{"compound": "Pt2MoGeSi2", "space_group": "Pmc2_1", "method": "r²SCAN", "(ρλ)_max (worst transport axis) [×10⁻¹⁶ Ω m²]": 45.9}
{"compound": "Au2SrBa4", "space_group": "Ima2", "method": "r²SCAN", "net magnetization [T]": 0.016, "spin polarization P at the Fermi energy [%]": 8}
{"compound": "Ga3NiTa2", "space_group": "P6_3/mmc", "method": "r²SCAN", "calculated E_gap with SO coupling [eV]": 0.00}
{"compound": "EuCuP", "space_group": "P63/mmc", "system": "151Eu Mössbauer spectrum", "method": "r²SCAN", "Eu isomer shift δ (vs. EuF3) [mm/s]": -8.7, "quadrupolar coupling constant at the Eu nucleus [mm/s]": -5.68, "Vzz at the Eu nucleus [×10²¹ V/m²]": -4.52, "Eu quadrupolar asymmetry parameter ηQ": 0.00}
{"compound": "K2CrCl3F", "space_group": "Immm", "method": "r2SCAN+U", "effective mass of electrons [m_0]": 2.80}
{"compound": "Ti5Rh6Zn", "space_group": "Immm", "method": "r²SCAN", "mean interband ε″ (800–2500 nm)": 34}
{"compound": "Ga2Ir2CoTi2Mg", "space_group": "P-4m2", "method": "r²SCAN", "number of electrons in occupied 4s states per Ga atom": 1.2, "band center ε_4s − EF of occupied Ga states [eV]": -7.65, "number of electrons in occupied 4p states per Ga atom": 2.8, "band center ε_4p − EF of occupied Ga states [eV]": -3.63}
{"compound": "TlInBrCl", "space_group": "R3m", "method": "r2SCAN+rVV10 shifted to the HSE06 gap", "refractive index perpendicular to the c axis at 589 nm": 2.44, "refractive index at 589 nm for light polarized along c": 2.63}
{"compound": "IrRuFeV", "space_group": "Pmmm", "method": "r²SCAN", "plasma frequency [eV]": 4.45, "root-mean-square Fermi velocity [×10⁵ m/s]": 4.01, "ρ0 × λ [×10⁻¹⁶ Ω m²]": 10.8, "smallest intraband plasma frequency [eV]": 3.97, "plasma frequency along the direction where it is highest [eV]": 4.99, "resistivity–mean free path product along the best axis [×10⁻¹⁶ Ω m²]": 8.54}
{"compound": "Sr2Pd4PtGe3", "space_group": "P-4m2", "method": "r²SCAN", "density of electronic states at εF [per eV per atom]": 0.57}
{"compound": "Zr9LaO20", "space_group": "P1", "method": "r²SCAN", "effective density of states in the valence band at room temperature [cm^-3]": 6.9e+20, "energy offset ΔE to the next same-spin valence band [eV]": 0.09, "depth of the opposite-spin valence-band top below the VBM [eV]": 0.02}
{"compound": "SnRh3La6", "space_group": "P2_1/m", "method": "r²SCAN", "(ρλ)_max (worst transport axis) [×10⁻¹⁶ Ω m²]": 52.8}